Computed values

Q: What does r2SCAN+rVV10 give for bis(ethylcyclopentadienyl)manganese adsorbed on amorphous SiO$_2$ with 4.1×10¹⁴ OH/cm² (1.45 nm² cell) (remark: includes a change of spin, on which the methods differ by about 1 eV; one patch of a glass that a learned potential made; the slab has a lower form)?
A: The closest approach of the molecule's C to any surface H atom is 2.16 Å and the net molecular charge in the adsorbed state (Bader partitioning) is 0.06 e.